scandium substitution for titanium at the TiSi(101)/Si(001) interface, 2D concentration of 1.69×10¹⁴ atoms per cm²; r²SCAN (remark: an idealized interface; this method failed its lab check); energy relative to the main interface site (as an interstitial, in the interior of Si): 2.93 eV; energy relative to the main interface site (in place of Ti, in the first atomic layer of TiSi): 0.00 eV; energy relative to the main interface site (in place of Ti, in the second atomic layer of TiSi): 0.41 eV; energy relative to the main interface site (in place of Ti, in the third atomic layer of TiSi): 0.06 eV; energy relative to the main interface site (in place of Ti, in the interior of TiSi): 0.13 eV
Cl_i at the Ti(0001)/4H-SiC(0001) interface, 2D concentration of 3.05×10¹⁴ atoms per cm²; r²SCAN (remark: the contact is strongly strained; a lone dopant may differ; an idealized interface; this method failed its lab check on Si and Ge); energy relative to the main interface site (as an interstitial, in the interior of 4H-SiC): 10.21 eV; energy relative to the main interface site (as an interstitial, in the interface): 0.00 eV; energy relative to the main interface site (as an interstitial, in the interior of Ti): 0.21 eV
interfacial sulfur impurity on silicon lattice sites, NiSi(001) on Si(001), 2D concentration of 1.12×10¹⁴ atoms per cm²; r²SCAN (remark: a nearly equal site gives another shift; the contact is strongly strained; an idealized interface; this method failed its lab check); energy relative to the main interface site (in place of Si, in the interior of Si): 2.12 eV; energy relative to the main interface site (in place of Si, in the seventh atomic layer of Si): 1.95 eV; energy relative to the main interface site (in place of Si, in the third atomic layer of Si): 0.37 eV; energy relative to the main interface site (in place of Si, in the second atomic layer of Si): 0.00 eV; energy relative to the main interface site (in place of Si, in the first atomic layer of Si): 0.01 eV; energy relative to the main interface site (in place of Si, in the interior of NiSi): 1.69 eV
As in place of Si at the interface of Ag(111) on Si(111), 1.95×10¹⁴ per cm²; HSE (remark: an idealized interface; the same calculation in r2SCAN failed its lab check); energy relative to the main interface site (in place of Si, in the interior of Si): 1.08 eV; energy relative to the main interface site (in place of Si, in the third atomic layer of Si): 0.47 eV; energy relative to the main interface site (in place of Si, in the first atomic layer of Si): 0.00 eV
Sn in place of Ge or Si at the interface of Ti5Si3(0001) on Si0.5Ge0.5(111), 1.88×10¹⁴ per cm²; r²SCAN (remark: another sort of site lies lower; the contact is strongly strained; an idealized interface; this method failed its lab check); energy relative to the main interface site (in place of Ge, in the first atomic layer of Si0.5Ge0.5): 0.43 eV; energy relative to the main interface site (as an interstitial, in the interior of Ti5Si3): 0.76 eV; energy relative to the main interface site (in place of Ti, in the interior of Ti5Si3): 0.83 eV; energy relative to the main interface site (in place of Si, in the interior of Ti5Si3): 0.89 eV
CoSi2(111)/Si(111) interface (type A) with Pt substituted for Co, 2D concentration of 1.95×10¹⁴ atoms per cm²; r²SCAN (remark: another sort of site lies lower; the contact is strongly strained; an idealized interface; this method failed its lab check); energy relative to the main interface site (in place of Si, in the interior of Si): 1.21 eV; energy relative to the main interface site (in place of Si, in the second atomic layer of Si): -0.26 eV; energy relative to the main interface site (in place of Co, in the second atomic layer of CoSi2): 0.00 eV; energy relative to the main interface site (in place of Co, in the interior of CoSi2): -0.49 eV
Sb in place of Ge at the interface of Y3Ge5(0001) on Ge(111), 1.2×10¹⁴ per cm²; r²SCAN (remark: an idealized interface; this method failed its lab check); energy relative to the main interface site (in place of Ge, in the interior of Ge): 0.83 eV; energy relative to the main interface site (in place of Ge, in the sixth atomic layer of Ge): 0.76 eV; energy relative to the main interface site (in place of Ge, in the third atomic layer of Ge): 0.71 eV; energy relative to the main interface site (in place of Ge, in the second atomic layer of Ge): 0.45 eV; energy relative to the main interface site (in place of Ge, in the second atomic layer of Y3Ge5): 0.00 eV; energy relative to the main interface site (in place of Ge, in the interior of Y3Ge5): -0.04 eV
Sn replacing Al or In at the interface of In0.5Al0.5As grown on InP(001), 2D concentration of 1.43×10¹⁴ atoms per cm²; r²SCAN; energy relative to the main interface site (in place of In, in the interior of InP): 0.13 eV; energy relative to the main interface site (in place of In, in the seventh atomic layer of InP): 0.13 eV; energy relative to the main interface site (in place of In, in the third atomic layer of InP): 0.12 eV; energy relative to the main interface site (in place of In, in the first atomic layer of InP): 0.09 eV; energy relative to the main interface site (in place of In, in the second atomic layer of In0.5Al0.5As): 0.00 eV; energy relative to the main interface site (in place of Al, in the second atomic layer of In0.5Al0.5As): 0.10 eV
P_Si at the graded SiO2/Si(001) interface, 2D concentration of 1.69×10¹⁴ atoms per cm²; r²SCAN (remark: energies inside the oxide are probably several eV too high; an idealized interface; this method failed its lab check); energy relative to the main interface site (in place of Si, in the interior of Si): 0.16 eV; energy relative to the main interface site (in place of Si, in the sixth atomic layer of Si): 0.20 eV; energy relative to the main interface site (in place of Si, in the third atomic layer of Si): 0.11 eV; energy relative to the main interface site (in place of Si, in the second atomic layer of Si): 0.00 eV; energy relative to the main interface site (in place of Si, in the first atomic layer of Si): 1.34 eV; energy relative to the main interface site (in place of Si, in the interior of SiO2): 4.79 eV
Cu_i at the Si/Si0.75Ge0.25(001) heterointerface, 2D concentration of 1.66×10¹⁴ atoms per cm²; HSE (remark: the alloy is an ordered stand-in); energy relative to the main interface site (as an interstitial, in the interior of Si0.75Ge0.25): 0.08 eV; energy relative to the main interface site (as an interstitial, in the interface): 0.00 eV; energy relative to the main interface site (as an interstitial, in the interior of Si): 0.02 eV
substitutional Se on the Ge/Si site at the CoSi2(001)/Si0.5Ge0.5(001) interface, 2D concentration of 1.62×10¹⁴ atoms per cm²; r²SCAN (remark: the contact is strongly strained; a lone dopant may differ; an idealized interface; this method failed its lab check); energy relative to the main interface site (in place of Si, in the interior of Si0.5Ge0.5): 1.50 eV; energy relative to the main interface site (in place of Ge, in the interior of Si0.5Ge0.5): 1.36 eV; energy relative to the main interface site (in place of Si, in the seventh atomic layer of Si0.5Ge0.5): 1.46 eV; energy relative to the main interface site (in place of Si, in the third atomic layer of Si0.5Ge0.5): 1.04 eV; energy relative to the main interface site (in place of Ge, in the first atomic layer of Si0.5Ge0.5): 0.36 eV; energy relative to the main interface site (in place of Si, in the first atomic layer of CoSi2): 0.00 eV
Te in place of Ge or Si at the interface of Ge on Si0.25Ge0.75(001), 1.59×10¹⁴ per cm²; r²SCAN (remark: the alloy is an ordered stand-in); energy relative to the main interface site (in place of Ge, in the interior of Si0.25Ge0.75): 0.03 eV; energy relative to the main interface site (in place of Si, in the interior of Si0.25Ge0.75): 0.04 eV; energy relative to the main interface site (in place of Si, in the sixth atomic layer of Si0.25Ge0.75): 0.04 eV; energy relative to the main interface site (in place of Si, in the third atomic layer of Si0.25Ge0.75): 0.00 eV; energy relative to the main interface site (in place of Ge, in the third atomic layer of Si0.25Ge0.75): 0.02 eV; energy relative to the main interface site (in place of Ge, in the first atomic layer of Si0.25Ge0.75): 0.00 eV
N_Si at the graded SiO2/Si(001) interface, 2D concentration of 1.69×10¹⁴ atoms per cm²; r²SCAN (remark: another sort of site lies lower; a nearly equal site gives another shift; energies inside the insulator are largely the cost of charging the slab; an idealized interface; this method failed its lab check); energy relative to the main interface site (in place of O, in the interface): -0.70 eV; energy relative to the main interface site (in place of O, in the interior of SiO2): 0.36 eV; energy relative to the main interface site (in place of Si, in the interior of SiO2): 12.60 eV
substitutional As on the Si site at the C49-TiSi2(021)/Si(110) interface, 2D concentration of 1.19×10¹⁴ atoms per cm²; r²SCAN (remark: the contact is strongly strained; an idealized interface; this method failed its lab check); energy relative to the main interface site (in place of Si, in the interior of Si): 1.12 eV; energy relative to the main interface site (in place of Si, in the fifth atomic layer of Si): 1.00 eV; energy relative to the main interface site (in place of Si, in the third atomic layer of Si): 0.79 eV; energy relative to the main interface site (in place of Si, in the first atomic layer of Si): 0.00 eV; energy relative to the main interface site (in place of Si, in the fourth atomic layer of C49-TiSi2): 0.21 eV; energy relative to the main interface site (in place of Si, in the interior of C49-TiSi2): 0.94 eV
Te replacing As or P at the interface of In0.5Ga0.5As grown on InP(001), 2D concentration of 1.43×10¹⁴ atoms per cm²; r²SCAN; energy relative to the main interface site (in place of P, in the interior of InP): 0.11 eV; energy relative to the main interface site (in place of P, in the sixth atomic layer of InP): 0.10 eV; energy relative to the main interface site (in place of P, in the fourth atomic layer of InP): 0.07 eV; energy relative to the main interface site (in place of P, in the second atomic layer of InP): 0.03 eV; energy relative to the main interface site (in place of As, in the first atomic layer of In0.5Ga0.5As): 0.00 eV; energy relative to the main interface site (in place of As, in the interior of In0.5Ga0.5As): -0.09 eV
Sn substituting for Si at the interface between GaP and the Si(001) substrate, 2D concentration of 1.69×10¹⁴ atoms per cm²; r²SCAN; energy relative to the main interface site (in place of Si, in the interior of Si): 0.09 eV; energy relative to the main interface site (in place of Si, in the seventh atomic layer of Si): 0.09 eV; energy relative to the main interface site (in place of Si, in the third atomic layer of Si): 0.07 eV; energy relative to the main interface site (in place of Si, in the second atomic layer of Si): 0.20 eV; energy relative to the main interface site (in place of Si, in the first atomic layer of Si): 0.00 eV